Computed values

amorphous In-Ga-Zn-O (In:Ga:Zn = 2:3:1), In atom (bonded to 6 O; 2.77 Å from the defect) at interstitial H (charge +1; as a hydroxyl; nearest metals Zn at 2.5 Å, In at 2.7 Å, Zn at 2.7 Å, In at 2.8 Å and Ga at 3.1 Å) / r2SCAN meta-GGA (remark: such values missed their lab check, which had only other elements; a learned potential made the glass; includes a lasting rearrangement of the glass) / C_Q(¹¹⁵In): 189 MHz / EFG tensor asymmetry: 0.75
amorphous In-Ga mixed oxide with a molar In-to-Ga ratio of 1:2, In atom (bonded to 6 O; to 5 O without the defect; 3.96 Å from the defect) at interstitial H (charge -1; as H on metal; nearest metals Ga at 1.6 Å, Ga at 2.2 Å, Ga at 2.6 Å, In at 2.8 Å and Ga at 3.1 Å) / LAK on r2SCAN geometries (remark: such values missed their lab check, which had only other elements; a learned potential made the glass; usually not the lowest form at this charge) / C_Q(¹¹⁵In): -242 MHz
amorphous In-Ga-Zn-O (In:Ga:Zn = 2:1:3), In atom (with a share of the trapped electrons; neighbours O at 2.10, 2.10 and 2.14 Å; nearest metal Zn at 2.59 Å; 3.96 Å from the defect) at interstitial H (charge -1; as a hydroxyl; nearest metals Zn at 2.6 Å, Zn at 2.6 Å, In at 2.6 Å, In at 2.8 Å and In at 2.8 Å) / r2SCAN meta-GGA (remark: such values missed their lab check, which had only other elements; a learned potential made the glass; it may ionize in a larger cell; metals trap two of the electrons, and in HSE06 such forms are almost never as stable as charge +1; includes a lasting rearrangement of the glass) / C_Q(¹¹⁵In): -265 MHz / EFG tensor asymmetry: 0.85
amorphous In-Ga-Zn oxide (In:Ga:Zn = 4:1:1), In atom (bonded to 5 O at 2.06 to 2.20 Å), defect-free, quenched sample 7 / r2SCAN with semicore states (remark: such values missed their lab check, which had only other elements; a learned potential made the glass) / C_Q(¹¹⁵In): 392 MHz
amorphous In-Ga-Zn-O (In:Ga:Zn = 5:1:6), In atom (with a share of the trapped electrons; neighbours O at 2.10, 2.11, 2.23 and 2.25 Å; nearest metal In at 2.88 Å; 2.35 Å from the defect) at an O vacancy with one H 2.5 Å away (charge -1; as H on metal; the missing O was bonded to 3 In; the metals nearest to the vacant site are In at 1.9 Å, In at 2.2 Å, In at 2.4 Å, In at 2.5 Å and Ga at 3.6 Å) / r2SCAN meta-GGA (remark: such values missed their lab check, which had only other elements; a learned potential made the glass; it may ionize in a larger cell; metals trap two of the electrons, and in HSE06 such forms are almost never as stable as charge +1; includes a lasting rearrangement of the glass) / C_Q(¹¹⁵In): 265 MHz / EFG tensor asymmetry: 0.43
amorphous In-Ga mixed oxide with a molar In-to-Ga ratio of 1:1, In atom (neighbours O at 2.04, 2.12, 2.22 and 2.24 Å; H at 1.81 Å; nearest metal In at 3.24 Å; 1.81 Å from the defect) at interstitial H (charge -1; as H on metal; nearest metals In at 1.8 Å, In at 2.2 Å, In at 2.5 Å, Ga at 3.0 Å and Ga at 3.2 Å) / LAK on r2SCAN geometries (remark: such values missed their lab check, which had only other elements; a learned potential made the glass; usually not the lowest form at this charge) / C_Q(¹¹⁵In): -239 MHz / EFG tensor asymmetry: 0.39
amorphous In-Ga-Zn-O (In:Ga:Zn = 3:1:2), In atom (bonded to 6 O; 3.92 Å from the defect) at an O vacancy holding two H (charge 0; as two H on metals; the missing O was bonded to 2 In, 1 Ga and 1 Zn; nearest metals In at 2.0 Å, In at 2.2 Å, Ga at 2.3 Å, Zn at 2.8 Å and Ga at 3.3 Å) / HSE06 on r2SCAN geometries (remark: such values missed their lab check, which had only other elements; a learned potential made the glass; includes a lasting rearrangement of the glass) / C_Q(¹¹⁵In): 269 MHz
amorphous In-Ga-Zn-O (In:Ga:Zn = 5:1:3), In atom (bonded to 6 O at 2.15 to 2.28 Å), defect-free, quenched sample 5 / LAK on r2SCAN geometries (remark: such values missed their lab check, which had only other elements; a learned potential made the glass; the sign means little, as η is near 1) / C_Q(¹¹⁵In): -74 MHz
amorphous In-Zn mixed oxide with a molar In-to-Zn ratio of 2:1, In atom (bonded to 5 O; 2.73 Å from the defect) at an O vacancy holding one H (charge +1; as H on metal; the missing O was bonded to 3 In and 1 Zn; nearest metals In at 2.1 Å, Zn at 2.4 Å, In at 2.6 Å, In at 2.7 Å and In at 3.0 Å) / r2SCAN meta-GGA (remark: such values missed their lab check, which had only other elements; a learned potential made the glass; includes a lasting rearrangement of the glass) / C_Q(¹¹⁵In): -353 MHz / EFG tensor asymmetry: 0.09
amorphous In-Ga mixed oxide with a molar In-to-Ga ratio of 2:1, In atom (bonded to 6 O at 2.07 to 2.47 Å), defect-free, quenched sample 7 / LAK on r2SCAN geometries (remark: such values missed their lab check, which had only other elements; a learned potential made the glass; the sign means little, as η is near 1) / C_Q(¹¹⁵In): 243 MHz
amorphous In-Zn oxide (In:Zn = 1:5), In atom (bonded to 4 O and 1 H; to 4 O without the defect; 1.87 Å from the defect) at an O vacancy holding one H (charge -1; as H on metal; the missing O was bonded to 2 In and 1 Zn; nearest metals In at 1.7 Å, Zn at 1.8 Å, In at 2.6 Å, Zn at 2.8 Å and In at 3.0 Å) / LAK on r2SCAN geometries (remark: such values missed their lab check, which had only other elements; a learned potential made the glass; it may ionize in a larger cell; metals trap two of the electrons, and in HSE06 such forms are almost never as stable as charge +1) / C_Q(¹¹⁵In): 183 MHz
amorphous In-Ga mixed oxide with a molar In-to-Ga ratio of 1:5, In atom (bonded to 6 O; 2.65 Å from the defect) at interstitial H (charge -1; as a hydroxyl; nearest metals Ga at 2.2 Å, Ga at 2.3 Å, In at 2.7 Å, Ga at 3.3 Å and Ga at 3.6 Å) / HSE06 on r2SCAN geometries (remark: such values missed their lab check, which had only other elements; a learned potential made the glass; the structure isn't a minimum in HSE06; it may ionize in a larger cell; metals trap two of the electrons, and in HSE06 such forms are almost never as stable as charge +1) / C_Q(¹¹⁵In): 282 MHz
amorphous In-Zn mixed oxide with a molar In-to-Zn ratio of 5:1, In atom (bonded to 6 O at 2.05 to 2.39 Å), defect-free, quenched sample 6 / LAK on r2SCAN geometries (remark: such values missed their lab check, which had only other elements; a learned potential made the glass) / C_Q(¹¹⁵In): -154 MHz
amorphous In-Ga-Zn-O (In:Ga:Zn = 3:1:1), In atom (bonded to 6 O at 2.06 to 2.32 Å), defect-free, quenched sample 6 / r2SCAN with semicore states (remark: such values missed their lab check, which had only other elements; a learned potential made the glass) / C_Q(¹¹⁵In): -323 MHz
In2O3 in the amorphous phase, In atom (bonded to 7 O at 2.10 to 2.38 Å), defect-free, quenched sample 6 / LAK on r2SCAN geometries (remark: such values missed their lab check, which had only other elements; a learned potential made the glass) / C_Q(¹¹⁵In): 158 MHz
amorphous In-Ga-Zn-O (In:Ga:Zn = 2:1:2), In atom (bonded to 5 O; to 6 O without the defect; 2.17 Å from the defect) at an O vacancy (charge +2; the missing O was bonded to 2 In and 1 Zn; nearest metals In at 2.2 Å, In at 2.3 Å, Zn at 2.5 Å, Zn at 2.9 Å and Ga at 3.5 Å) / r2SCAN meta-GGA (remark: such values missed their lab check, which had only other elements; a learned potential made the glass) / C_Q(¹¹⁵In): 224 MHz / EFG tensor asymmetry: 0.34
amorphous In-Zn mixed oxide with a molar In-to-Zn ratio of 1:3, In atom (bonded to 6 O at 2.07 to 2.33 Å), defect-free, quenched sample 5 / r2SCAN with semicore states (remark: such values missed their lab check, which had only other elements; a learned potential made the glass) / C_Q(¹¹⁵In): -170 MHz
amorphous In-Ga-Zn-O (In:Ga:Zn = 1:2:1), In atom (bonded to 4 O; to 6 O without the defect; 3.82 Å from the defect) at an O vacancy holding one H (charge -1; as H on metal; the missing O was bonded to 1 In and 2 Ga; nearest metals Ga at 1.9 Å, Ga at 1.9 Å, Zn at 3.0 Å, Ga at 3.1 Å and Ga at 3.2 Å) / r2SCAN meta-GGA (remark: such values missed their lab check, which had only other elements; a learned potential made the glass; it may ionize in a larger cell; metals trap two of the electrons, and in HSE06 such forms are almost never as stable as charge +1; includes a lasting rearrangement of the glass) / C_Q(¹¹⁵In): 231 MHz / EFG tensor asymmetry: 0.30
amorphous In-Ga-Zn-O (In:Ga:Zn = 3:2:1), In atom (bonded to 5 O; 3.94 Å from the defect) at an O vacancy (charge +2; the missing O was bonded to 1 In and 2 Ga; nearest metals Ga at 1.7 Å, In at 2.3 Å, Ga at 2.9 Å, Ga at 3.0 Å and In at 3.5 Å) / LAK on r2SCAN geometries (remark: such values missed their lab check, which had only other elements; a learned potential made the glass) / C_Q(¹¹⁵In): -176 MHz
amorphous In-Ga-Zn-O (In:Ga:Zn = 1:1:2), In atom (bonded to 6 O at 2.07 to 2.27 Å), defect-free, quenched sample 8 / LAK on r2SCAN geometries (remark: such values missed their lab check, which had only other elements; a learned potential made the glass) / C_Q(¹¹⁵In): -160 MHz
amorphous In-Ga-Zn-O (In:Ga:Zn = 10:1:1), In atom (bonded to 4 O at 2.06 to 2.15 Å), defect-free, quenched sample 6 / r2SCAN with semicore states (remark: such values missed their lab check, which had only other elements; a learned potential made the glass) / C_Q(¹¹⁵In): 346 MHz
amorphous In-Ga mixed oxide with a molar In-to-Ga ratio of 3:1, In atom (bonded to 6 O; to 7 O without the defect; 2.74 Å from the defect) at an O vacancy holding one H (charge +1; as H on metal; the missing O was bonded to 4 In; nearest metals In at 2.2 Å, In at 2.4 Å, In at 2.6 Å, In at 2.7 Å and Ga at 2.9 Å) / r2SCAN meta-GGA (remark: such values missed their lab check, which had only other elements; a learned potential made the glass) / C_Q(¹¹⁵In): 166 MHz / EFG tensor asymmetry: 0.40
amorphous In-Ga-Zn-O (In:Ga:Zn = 1:4:1), In atom (bonded to 6 O at 2.03 to 2.41 Å), defect-free, quenched sample 4 / LAK on r2SCAN geometries (remark: such values missed their lab check, which had only other elements; a learned potential made the glass) / C_Q(¹¹⁵In): -250 MHz
amorphous In-Zn oxide (In:Zn = 1:1), In atom (bonded to 4 O and 2 H; to 6 O without the defect; 1.86 Å from the defect) at an O vacancy holding two H (charge 0; as two H on metals; the missing O was bonded to 3 In and 1 Zn; nearest metals Zn at 1.9 Å, In at 2.1 Å, In at 2.2 Å, In at 2.8 Å and In at 3.0 Å) / HSE06 on r2SCAN geometries (remark: such values missed their lab check, which had only other elements; a learned potential made the glass) / C_Q(¹¹⁵In): 237 MHz